First-principles data

At the HSE06 on r2SCAN geometries level, an O atom (bonded to 2 In and 1 Ga; to 2 In and 2 Ga without the defect; 2.79 Å from the defect) at an O vacancy holding two H (charge +2; as one H on metal and a hydroxyl; the missing O was bonded to 1 Ga and 3 Zn; nearest metals Zn at 1.8 Å, Zn at 1.9 Å, Zn at 2.7 Å, Ga at 3.1 Å and In at 3.4 Å) in InGaZnO₄ with an amorphous structure (remark: such values missed their lab check; a learned potential made the glass) shows a quadrupole coupling C_Q of ¹⁷O of 4.16 MHz.
According to PBEsol ΔSCF on r2SCAN+rVV10 geometries, an N atom (bonded to 2 C, and to Si of the surface) of intact adsorbed 1,2,4-triazole on amorphous SiO₂ after drying, with 1.4 free OH/nm² and exposed, strained Si centers (areal coverage of 0.69 per square nanometer) (remark: not checked against measurements; one small patch, and a learned potential made the glass; the surface is metastable, as it has a lower form) has a core-level N 1s binding-energy shift (relative to N bonded to 2 C in gaseous triazole) of 2.29 eV.